Formula & Symmetry & System & Functional & on-site IFC of Fe (softest axis) [eV/Å²] & on-site force constant of Fe along the intermediate principal axis [eV/Å²] & on-site IFC of Fe (stiffest axis) [eV/Å²] \\
\hline
monoclinic hafnium oxide & #14 & interstitial Fe atom (Feᵢ), defect charge +2, spin magnetic moment 2 μB & r2SCAN & 7.6 & 32.5 & 34.5 \\